According to r2SCAN ΔSCF on r2SCAN+rVV10 geometries, a C atom (bonded to H, O and 2 C) of intact adsorbed iPrOH on bare MgO(100) (coverage 0.71 per nm²) (remark: not checked against measurements) has a core-level C 1s binding-energy shift relative to C bonded to H, O and 2 C in gaseous iPrOH of -0.95 eV, an initial-state part of the C 1s shift (relative to C bonded to H, O and 2 C in gaseous iPrOH) of 0.11 eV and a final-state (screening) part of the C 1s shift (relative to C bonded to H, O and 2 C in gaseous iPrOH) of -1.06 eV.
According to PBEsol ΔSCF on r2SCAN+rVV10 geometries, an O atom (in O3Ru; bonded to Ru, and to Si of the surface; O-Ru 2.01 Å, O-surface Si 1.62 Å) of reacted RuO4 (split into O3Ru (on Co and Si) and O (on Co and Si)) on bare CoSi2(111), ending in a Si-Co-Si trilayer (coverage 0.91 per nm²) (remark: its lab check passed, but had no case like this; other products may be lower) has an EB(O 1s) (EF = 0, calibrated to one experimental line) of 529.53 eV.
According to transition-state theory on RPBE//r2SCAN+rVV10, the etch step (*N)2(*NH)SiF + HF(g) → (*N)2SiF2···*NH2 (HF adding across the Si-N back bond (to *NH); biaxially strained by +2%) on β-Si3N4(0001) with 6.0 NH2 and 6.0 NH per nm² (1.56 nm² cell) (remark: r2SCAN+rVV10 missed its lab check on barriers; a higher saddle may lie on the way) has a log10 of the rate constant in s⁻¹ for reaction from the adsorbed state at 25 °C of -14.4, a log10 of the rate constant in s⁻¹ for reaction from the adsorbed state at 250 °C of -2.9 and a log10 of the rate constant in s⁻¹ for reaction from the adsorbed state at 600 °C of 3.2.
At the optB88-vdW on rev-vdW-DF2 geometries level, an ordered monolayer of the sulfonic acid C18H38O3S (R-SO3H → RSO3* + H*, R = octadecyl, H* on a surface anion) on uncovered β-Ga2O3 (010) surface (remark: not checked against measurements; the uncoated surface has a lower, rebuilt form; a small difference, which magnifies errors) shows a ΔE per added molecule (1.46 → 2.91 molecules/nm², ΔE < 0 favorable) of -4.7 eV and a ΔE per added molecule (2.91 → 4.37 molecules/nm², ΔE < 0 favorable) of -4.6 eV.
At the r2SCAN level, the complex formed by substitutional Se on the S site and substitutional Se on the S site (SeS–SeS) in molybdenite (molybdenum disulfide) (P63/mmc) (2H phase, at the experimental lattice parameters, q = 0) shows a mean QTAIM charge q(Mo) of 3 atoms 1.9 Å from the centre of the defect of 1.15 e, a mean QTAIM charge q(S) of 11 atoms 3.5 Å from the centre of the defect of -0.63 e, a Bader partial charge q on one molybdenum atom lying 3.7 Å from the defect center of 1.24 e, a mean QTAIM charge q(Mo) of 2 atoms 4.8 Å from the centre of the defect of 1.24 e, a mean QTAIM charge q(Mo) of 2 atoms 4.9 Å from the centre of the defect of 1.24 e and a Bader partial charge q on one sulfur atom lying 5.7 Å from the defect center of -0.62 e.
According to PBEsol, layered hexagonal (held flat) BeO (stress-free) has an a-axis length of 2.697 angstrom and a c lattice parameter of 5.057 angstrom.
According to HSE06-D3(BJ)//r2SCAN+rVV10, the reaction Sr(dmae)2* → Sr vacancy + Sr(dmae)2(g) (dmae = 2-dimethylaminoethoxide) at a top Sr atom (originally bonded to 7 F) on SrF2(111) (1.29 nm² cell) (remark: not checked against measurements; crowded by its periodic images) has an energy required for desorption of the etch product of 6.86 eV.
At the PBEsol level, substitutional Re (ReNb) in niobium (remark: this method makes the host too soft in shear; a doubtful electronic state; this method missed its lab check) shows a ΔEf at a hydrostatic volume change ΔV/V0 = -1.5% of -66 meV, a ΔEf at a hydrostatic volume change ΔV/V0 = +1.5% of 67 meV, a change in defect formation energy at -2% biaxial strain in the (110) plane of -29 meV, a change in defect formation energy at +2% biaxial strain in the (110) plane of 58 meV, a formation energy relative to the unstrained crystal at -1% strain under [100] uniaxial stress of -14 meV and a formation energy relative to the unstrained crystal at +1% strain under [100] uniaxial stress of 14 meV.
According to rev-vdW-DF2, Al(C2H5)2Cp adsorbed on Al-terminated D023-ZrAl3(110) (remark: some starts fell apart, so it may be short-lived) has a nearest-neighbour distance from adsorbate Al to surface Al of 2.72 angstrom, a shortest Al-Zr distance (adsorbate Al, surface Zr) of 2.99 angstrom, a shortest C-Al distance (adsorbate C, surface Al) of 2.44 angstrom, a maximum Al-C bond length within the adsorbate of 2.18 angstrom and a d_max(C-C) within the adsorbate of 1.54 angstrom.
At the r2SCAN with HSE06 band edges level, interstitial Au in α-quartz GeO2 (P3121) (in the growth that favours it most, with chemical potentials relative to the elements of 0 eV for Au) (remark: a lower state may be missing; not checked against measurements) shows a charge-state +1 formation energy (EF at the VB maximum) of -0.69 eV, a charge-state 0 formation energy (EF at the VB maximum) of 4.07 eV, a charge-state -1 formation energy (EF at the VB maximum) of 8.09 eV and a midgap formation energy of 2.05 eV.
According to HSE06 ΔSCF on r2SCAN+rVV10 geometries, an F atom (bonded to Xe, and to Zr of the surface) of intact adsorbed XeF2 on OH-terminated m-ZrO2(-111) (4.5 bridging OH nm⁻²) (at a coverage of 0.75/nm²) (remark: its lab check passed, but had no case like this; at best metastable, as a reacted form is lower; less sure, as electrons probably drifted into a level that the hole pulls down) has a F 1s binding energy (referenced to the vacuum level of the adsorbate-free surface, calibrated to one measured line) of 689.97 eV.
According to PBEsol on HSE06 geometries, the complex formed by substitutional Ti on the Si site and substitutional Be on the Si site (TiSi–BeSi) in 4H-silicon carbide (P63mc) (4H polytype, charge 0, spin 1, on the hexagonal site of Si and the quasi-cubic site of Si, about Cs symmetry, nucleus: C with 1 Be at 1.79 Å, 2 Si at 1.85 Å and 1 Ti at 2.01 Å, 3.03 Å from the atom with the most spin) has an isotropic HFCC for ¹³C of 11.5 MHz, a dipolar part of the ¹³C hyperfine interaction, (A∥ − A_iso)/2 of 8.64 MHz and an atomic spin population (Voronoi partitioning) of 0.210 electrons.
According to HSE06 on r2SCAN geometries, a Zn atom (with a share of the trapped electrons; neighbours O at 1.99, 2.01 and 2.13 Å; nearest metal Zn at 2.48 Å; 1.72 Å from the defect) at an O vacancy holding one H (charge -1; as H on metal; the missing O was bonded to 4 Zn; nearest metals Zn at 1.6 Å, Zn at 1.7 Å, Zn at 1.7 Å, Zn at 2.2 Å and Zn at 3.5 Å) in amorphous Ga-Zn mixed oxide with a molar Ga-to-Zn ratio of 1:5 (remark: such values missed their lab check; a learned potential made the glass; metals trap two of the electrons, and in HSE06 such forms are almost never as stable as charge +1) has a ⁶⁷Zn quadrupolar coupling constant C_Q of 18.7 MHz and a quadrupolar asymmetry of 0.73.
According to rev-vdW-DF2, the band of the bend of OH bonded to Hf and two La (the higher in wavenumber of 2 such; one mode per cell) at the reacting site after the step O-H* + O-HfCl3* → (O)2HfCl2* + HCl (earlier: HfCl4 binds at O-H and loses Cl as HCl) on hydroxylated (0001) surface of hexagonal La2O3 with 10.0 OH groups per square nanometer (slab model with a cell area of 1.2 nm²) (remark: not checked against measurements; one of several forms of this termination; the product may have lower forms) has a surface-normal component of the infrared intensity per cell of 50 km/mol.
At the LAK ΔSCF on r2SCAN geometries level, an In atom (with a share of the trapped electrons; neighbours O at 2.14, 2.14, 2.14 and 2.61 Å; nearest metal In at 2.86 Å; 1.62 Å from the defect) at an O vacancy with one H 2.6 Å away (charge -1; as H on metal; the missing O was bonded to 2 In and 2 Zn; the metals nearest to the vacant site are In at 1.6 Å, In at 2.0 Å, Zn at 2.2 Å, Zn at 2.3 Å and Ga at 3.4 Å) in low-density a-InGaZnO4 (ρ = 5.24 g/cm³) (remark: not checked against measurements; a learned potential made the glass; metals trap two of the electrons, and in HSE06 such forms are almost never as stable as charge +1; without the cell's charged background, about 0.2 eV higher per unit of positive charge) shows an In 3d core-level binding energy shift relative to the In average in the defect-free film of -0.79 eV.
According to r2SCAN-D4/SMD//B3LYP-D4, the aqueous cleavage of the Si-Si bond of SiF3-Si(SiH3)(GeH3)2 (a cluster model of SiGe) by HF2⁻ (3 further explicit waters, etchant at 1 mol/L, associative path) (remark: this method missed its lab check; the change with temperature is unreliable; a lower path may exist) has a base-10 logarithm of the per-bond Eyring rate in s⁻¹ at 80 °C and an etchant concentration of 1 mol L⁻¹ of 8.5.
At the r2SCAN level, an O atom (bonded to 1 In and 2 Ga; 3.84 Å from the defect) at interstitial H (charge -1; as H on metal; nearest metals Ga at 1.5 Å, Ga at 2.3 Å, Ga at 2.9 Å, Ga at 3.3 Å and In at 3.4 Å) in amorphous In-Ga oxide (In:Ga = 1:5) (remark: not checked against measurements; a learned potential made the glass; usually not the lowest form at this charge; without the cell's charged background, about 0.2 eV higher per unit of positive charge; with the core hole its sign may differ) shows an O 1s binding energy shift in the initial-state approximation, relative to the O mean in the pristine film of 0.29 eV and an O 1s binding energy shift without final-state effects, relative to the same atom in the absence of the defect of -0.08 eV.
At the rev-vdW-DF2 level, the reaction of adsorbed Cp with adsorbed atomic O to form adsorbed cyclo[CCHCHCHCH] and adsorbed OH on Ir(100) (remark: not checked against measurements) shows a reaction energy with each species adsorbed separately of 0.54 eV.
At the transition-state theory on RPBE level, a single Ag adatom on θ-TaN(0001), with a full layer of NH in the places of the next N (remark: the same calculation in r2SCAN+rVV10 missed its lab check on barriers; the search for paths was incomplete; an idealized termination; the prefactor is assumed, and may be tenfold off; only a scale, as the barrier is under 3 kT) shows a jump rate per path along the easiest diffusion direction at 25 °C of 6e+12 s⁻¹, a jump rate per path along the easiest diffusion direction at 100 °C of 7.5e+12 s⁻¹, a jump rate per path along the easiest diffusion direction at 250 °C of 1.1e+13 s⁻¹ and a jump rate per path along the easiest diffusion direction at 400 °C of 1.4e+13 s⁻¹.
At the HSE06 level, the complex formed by substitutional Zn on the Al site and substitutional C on the N site (ZnAl–CN) in aluminum nitride (charge -1, spin 1/2, about C3v symmetry, nucleus: Al with 4 N at 1.86 to 1.90 Å, 4.89 Å from the atom with the most spin, mean of 3 alike) (remark: the isotropic part lacks core polarization) shows a smallest-magnitude principal component of A(²⁷Al) of 3.25 MHz, an intermediate-magnitude principal value of the ²⁷Al hyperfine tensor of 3.49 MHz and a largest-magnitude principal value of the ²⁷Al hyperfine tensor of 5.77 MHz.
At the r2SCAN+rVV10 level, the etch step Cl2(g) → Cl (on the site's neighbour Si) + Cl (on the site's own Si), with the surface's Si-Si parted (the first reaction of Cl2 near the Si-Si back bond of (*O)(*Si)(*SiCl)SiCl; O inserted in one of its back bonds) on Cl-terminated Si(100)-(2×1) (one Cl per dimer atom) (lateral cell size: 1.18 nm²) (remark: so low a frequency is only rough) shows a lower limit on the imaginary-mode frequency νi at the saddle point of 100 1/cm.
According to B3LYP-D4/C-PCM, the aqueous cleavage of the Si-C bond of Si(OH)2-CH2 in the ring Si(OH)2CH2(SiH2CH2) (a cluster model of SiC or SiCO) by HF2⁻ (3 added explicit waters, c(etchant) = 1 mol/L, along the associative path) (remark: this method missed its lab check) has a ΔG at 25 °C from the lower to the upper of the two points defining the ωB97M-V barrier of 97.8 kJ/mol.
At the harmonic transition-state theory on RPBE//rev-vdW-DF2 level, the reaction SiH4* → SiH3* + H* on Ni/Si-terminated NiSi(111) precovered with 1.9 Me-amd per nm² (1.54 nm² cell, Me-amd: N,N'-dimethylacetamidinate) (remark: the layer rearranges into a higher form than its reference, and a lower one may exist; the search may have missed a lower arrangement of the layer) shows a lg(k_rev/s⁻¹) at 300 °C, site-normalised, unit coverages of -4.1.
At the HSE06 ΔSCF level, a Si atom (bonded to 1 F at 1.57 Å and 3 O at 1.58 to 1.61 Å; bonded to the added F; 4.3 Å into the amorphous SiO2 from the interface) at a Si dangling bond (backed by three O) with added F (charge 0; 4.6 Å into the amorphous SiO2 from the interface) in a stack of SiO2 on Si(110) (remark: atoms' shifts narrowly missed their lab check; one small model of the interface; the frozen core made Si's shifts 12% too large in test molecules) shows a Si 2p core-level shift relative to the same atom in the defect-free structure of 0.92 eV.
According to optB88-vdW//rev-vdW-DF2, RuCl2(CO)3* dissociation to RuCl(CO)3* + Cl* on CH3/Ru(0001) with 3.9 CH3 species/nm² (periodic surface cell of 1.02 square nanometres) (remark: the same calculation in rev-vdW-DF2 missed its lab check on clean surfaces' barriers; it may split as it lands) has an activation barrier relative to the adsorbed reactant of 0.11 eV.
According to RPBE on rescaled rev-vdW-DF2 geometries, outward diffusion of N at the Mo/Si-terminated tetragonal MoSi2(110) surface (the most weakly bound atom of an adsorbed layer of 9.3 N atoms/nm² (5 per cell), with the others left on the surface, from its most stable site 2.15 to 4.3 Å deep to that up to 2.15 Å deep) (remark: not checked against measurements; the layer reconstructs the surface, and other reconstructions may be lower) has an overall activation barrier Ea (not ZPE-corrected) of 0.82 eV.
At the r2SCAN+rVV10 level, a Si dangling bond with threefold C back-bonding near the nitrided SiO2/4H-SiC interfaces on the polar c-plane faces (0.7 Å into the 4H-SiC from interface 1, the Si face, (0001), of 4H-SiC against nitrided SiO2, total charge 0, reaction: Si-H + HF → Si-F + H2) (remark: one path at one site in one model; not checked against measurements) shows an Ea,fwd of 1.66 eV.
At the PBEsol with a finer k-mesh on r2SCAN+rVV10 geometries level, a wurtzite-type Al0.67Sc0.33N(0001) capacitor with Ti-terminated TiN(111) electrodes at zero bias (8 cation planes thick, ordered alloy with zigzag chains of the rarer cation, rock-salt TiN strained to fit the film, single domain, with Y in place of all the outermost cations at its top interface) (remark: not checked against measurements; the electrode is strained by up to 5.6%; an interface reacted) shows a ΔE (Pup state minus P_down state) of 0.44 J m-2.
At the HSE06 on r2SCAN+rVV10 geometries level, polar orthorhombic (Pca21) Hf0.5Zr0.5O2 with Mg on 3.12% of the cation sites and compensating vacancies on 1.56% of the O sites (clamped to the polar phase's (001) plane at +3% biaxial strain, in its own lowest orientation, one quasi-random Zr16Hf15MgO63 cell) (remark: not checked against measurements) shows a HOMO energy relative to the polar Pca2_1 film, anion-aligned of -0.02 eV and a conduction band minimum relative to that of the polar Pca21 film (aligned at the anions) of 0.07 eV.
According to HSE06 ΔSCF on r2SCAN geometries, an O atom (neighbours Ga at 2.01 Å (which has 4 O), In at 2.17 Å (5 O), In at 2.19 Å (6 O), In at 2.22 Å (5 O); 1.63 Å from the defect) at an O vacancy (charge +2; the missing O was bonded to 4 In; nearest metals In at 2.1 Å, In at 2.2 Å, In at 2.2 Å, In at 2.2 Å and Ga at 3.4 Å) in amorphous In-Ga oxide (In:Ga = 1:1) (remark: not checked against measurements; a learned potential made the glass; without the cell's charged background, about 0.2 eV higher per unit of positive charge) has an O 1s core-level binding energy shift relative to the O average in the defect-free film of 0.64 eV.
At the G0W0@ωB97X-D3(BJ)//ωB97X-D3(BJ) level, gaseous Fe(CO)4(N2) (name: tetracarbonyl(dinitrogen)iron) (remark: not checked against measurements) shows an ionisation energy of occupied level 13, counted from the highest, degenerate levels grouped of 34.9 eV and an ionisation energy of occupied level 14, counted from the highest, degenerate levels grouped of 35.3 eV.
At the LAK on r2SCAN geometries level, α-Ga2O3 (R-3c) with H on 1.04% of the O sites (6.5×10²⁰ cm⁻³) (periodic array of neutral dopants, at the undoped r2SCAN lattice, no spin-orbit coupling) (remark: not checked against measurements) shows an electron–dopant scattering potential (rms matrix element × cell volume) for states 0.59 Å⁻¹ apart and 1.04 eV from the band edge of 200 eV Å³.